- (100) HfF₄, ligand transfer F* + SiI4 → I* + SiFI3, which hands I to a top Hf atom (originally bonded to 6 F), 1.52 nm² cell: r2SCAN+rVV10 (remark: the product has a lower form) d_I-Hf (new bond, product) 2.71 Å